{"formula": "Ba₄N₂FI", "sg": "No. 166", "xc": "HSE06 hybrid DFT", "enthalpy of formation [eV per atom]": -1.45}
{"formula": "Hf₄CN₃", "sg": "No. 123", "xc": "MACE-MPA-0 (machine-learned potential)", "bulk modulus B [GPa]": 287}